Crystal & Symmetry & System & Method & Remark & Result \\
\hline
Al-covered Ir(100) surface (atomic Al adlayer) & - & 1.19 nm² cell & r²SCAN+rVV10//rev-vdW-DF2 & not checked against measurements & ΔEf per adsorbate at 11.8 nm^-2 vs. Al(s), mean -1.68 eV; ΔEf per adsorbate at 13.4 nm^-2 vs. Al(s), mean -1.52 eV \\
an interstitial O2 molecule in amorphous In-Ga-Zn oxide (In:Ga:Zn = 2:1:2) & - & at a site beside a void where it rests at charge 0 as a triplet O2 molecule, with O bonded to no metal, and O bonded to no metal, Fermi level at the conduction band minimum, against O2 gas & r2SCAN meta-GGA & a learned potential made the glass; not checked against measurements, and a related check on crystals missed; without dispersion; one site in one model & defect formation energy E^f[X^q] for q = 0 0.01 eV; defect formation energy E^f[X^q] for q = -1 -0.17 eV \\
Ru(0001) + 1.0 Cl nm⁻² (terrace) & - & etch step *RuOCl2 + *Cl → RuOCl3(g) (the Ru is an adatom, and takes Cl from the terrace), 1.01 nm² cell & RPBE//r²SCAN+rVV10 & not checked against measurements; the open-shell product is less sure & overall reaction energy to the desorbed products 3.96 eV; desorption energy of the gaseous product relative to its most stable adsorbed state found 3.53 eV \\
MoSi₂ (moly disilicide) & No. 139 & Rh dopant on a Mo site & PBEsol + defect scattering theory & not checked against measurements; only the initial slope, as a whole at.% may add far less; may not be converged with the cell's size & isotropic average of the dilute-limit defect resistivity per at.% 105 μΩ cm per at.% \\
gas-phase reaction Sn(OMe)4 → SnH(OMe)3 + HCHO & - & - & transition-state theory on ωB97M(2)//PBE0-D3(BJ) & not checked against measurements & log10[k∞(200 °C)/s⁻¹] -10.9; log10[k∞(300 °C)/s⁻¹] -6.6; log10[k∞(400 °C)/s⁻¹] -3.7 \\
isolated neutral Li–Sr diatomic system & - & lowest electronic state found, spin-unrestricted & scalar-relativistic MP2 & less sure, as one determinant describes the pair poorly; unlike r2SCAN's & N↑ − N↓ at 1.3 Å separation 1; N↑ − N↓ at 1.4 Å separation 1; N↑ − N↓ at 1.5 Å separation 1; N↑ − N↓ at 1.6 Å separation 1 \\
isolated neutral P–V diatomic system & - & lowest electronic state found, the interaction energy over the bare nuclei's repulsion & scalar-relativistic r²SCAN & not checked against measurements; r2SCAN's free V atom has a configuration that isn't the lowest in CCSD(T) & screening function χ at an internuclear separation of 1.4 Å 0.00259; screening function χ at an internuclear separation of 1.5 Å 0.00138; screening function χ at an internuclear separation of 1.6 Å 0.000450; screening function χ at an internuclear separation of 1.8 Å -0.000674; screening function χ at an internuclear separation of 2 Å -0.00114 \\
CoCl₂* + Si* -> CoCl* + SiCl* step on the Si-terminated CoSi₂(111) slab & - & - & RPBE//rev-vdW-DF2 & this method puts whole depositions too far uphill & reaction energy E_rxn, non-interacting separate adsorbates -0.54 eV \\
α-cristobalite SiO₂(101) surface with 4.9 single silanol groups per nm² & - & surface O atom (bonded to Si, and to Si of the adsorbate; 0.1 Å above the adsorbate-free surface's top heavy atom) beside the adsorbed product of the step O-SiH(NMe2)2* + H → O-Si(NMe2)2* + H2 (earlier: SiH(NMe2)3 binds at O-H and loses NMe2 as HNMe2), coverage 0.61 per nm² & r²SCAN on r²SCAN+rVV10 geometries & the product may have lower forms & ground-state partial charge on O from Bader analysis -1.63 e; q_Bader(O) with the core hole (hole charge included) -0.92 e \\
AlH2I adsorbed on Al-terminated γ-TiAl(110) & - & - & optB88-vdW//rev-vdW-DF2 & the same calculation in rev-vdW-DF2 missed its lab check on binding energies; a bond is so stretched that an adsorbate may be little more than its pieces & adsorption Gibbs free energy ΔG_ads(T, p) at T = 200 °C and p = 10 Pa, harmonic approximation -0.84 eV; adsorption Gibbs free energy ΔG_ads(T, p) at T = 300 °C and p = 10 Pa, harmonic approximation -0.57 eV; adsorption Gibbs free energy ΔG_ads(T, p) at T = 400 °C and p = 10 Pa, harmonic approximation -0.30 eV \\
amorphous Si₃₆N₂₂C₂₈H₅₄ (SiCN:H, [H] = 39 at.%) & - & one N2 molecule, at one cell's bottleneck, centred 2.04 Å from the nearest atom of the undisturbed glass, closest contact N to H 2.09 Å & r²SCAN on r²SCAN+rVV10 geometries & not checked against measurements; the glass is a bond-switching model; the top is approximate, as no saddle converged & ETS − E_gas for permeation (TS: highest point of the easiest path through the glass, gas: free-gas reference state) 0.69 eV; migration energy Em (deepest site to the peak of the lowest-barrier path across the glass) 0.56 eV \\
gas-phase ion-pair formation e⁻ + GaCl2(NMe2) → GaCl(NMe2)⁺ + Cl⁻ + e⁻ & - & - & B2GP-PLYP-D3(BJ)//ωB97X-D3(BJ) & not checked against measurements & 0 K thermochemical threshold energy 8.00 eV \\
amorphous HfO2 with 6.7 OH per nm² & - & Cl atom (bonded to 3 F, and to O of the surface) of intact adsorbed ClF3, coverage 0.84 per nm² & PBEsol ΔSCF on r²SCAN+rVV10 geometries & its lab check passed, but had no case like this; one small patch, and a learned potential made the glass; at best metastable, as a reacted form is lower; less sure, as electrons probably drifted into a level that the hole pulls down & BE(Cl 2p3/2) relative to E_vac of the surface prior to adsorption (single-line experimental calibration) 207.84 eV \\
Pca2_1 ZrO₂ (001) slab in vacuum (6 cation layers) & - & polar axis c, 1×2 cell, with 3 × (OH⁻ added on the positive face and H⁺ added on the negative face) per 53 Å² cell & LDA on r²SCAN+rVV10 geometries & not checked against measurements & ΔE_bulk of the parent phase relative to the m-phase (P21/c) 40.1 meV per cation \\
the gas-phase dissociation Si2H5Cl⁺ → SiH2ClSiH2 + H⁺ & - & parent molecule: chlorodisilane & ωB97M-V//ωB97X-D3(BJ) & not checked against measurements & dissociation energy at 0 K 7.68 eV \\
HfO₂ with the monoclinic P21/c structure, Sr acceptors on 3.12% of the cation sublattice, O-site vacancies (1.56%) providing charge compensation & - & clamped to the polar phase's (001) plane at +1% biaxial strain, in its own lowest orientation, one quasi-random Hf31SrO63 cell & r²SCAN+rVV10 & - & effective coordination number of strontium 5.7; mean Sr bond length 2.399 Å; effective coordination number of hafnium 6.6; mean Hf bond length 2.131 Å; effective coordination number of oxygen 3.4; mean O bond length 2.133 Å \\